| Crystal | Space group | Method | Result | experimental value |
|---|---|---|---|---|
| NaCs2AsO4 | P2_1/m, No. 11 | r2SCAN | cesium 5p occupation number per atom 5.9; occupied Cs 5p band centre relative to the VBM -6.68 eV; arsenic 4s occupation number per atom 0.5; occupied As 4s band centre relative to the VBM -7.32 eV; arsenic 4p occupation number per atom 1.2; occupied As 4p band centre relative to the VBM -3.67 eV | - |
| MgMnSnO4 | Imma | r²SCAN+U | magnitude of the Mn spin magnetic moment with spin-orbit coupling 4.23 μ_B | - |
| Ta6EuO16 | Amm2, No. 38 | r2SCAN | m(Eu) 6.65 μ_B | - |
| Ga6AuAc | P4/mmm, No. 123 | r2SCAN | Re(ε) at 633 nm 1.4; dielectric loss factor ε″ at 633 nm wavelength 25 | - |
| δ-Ni3Sb | - | r2SCAN | ΔHf -0.10 eV/atom | formation enthalpy = -75.3 kJ/mol, or -0.195 eV/atom (δ) |
| EuSrH2I2 | P4mm, No. 99 | r²SCAN+rVV10 | average partial charge on strontium by Bader partitioning 1.51 e; average partial charge on europium by Bader partitioning 1.45 e; average partial charge on hydrogen by Bader partitioning -0.73 e; average partial charge on iodine by Bader partitioning -0.75 e | - |
| GeVO4 | I-4, No. 82 | r²SCAN+U | Curie point 1.9 K; magnetic ordering temperature in the mean-field approximation 2.7 K; Curie–Weiss temperature 2.7 K; magnon bandwidth W 4.1 meV; spin-wave stiffness coefficient 5.4 meV Å²; exchange stiffness A 0.02 pJ/m | - |
| Fe4HfB4 | P4_2/nmc, No. 137 | r2SCAN | cell volume per atom 9.2 Å3/atom | - |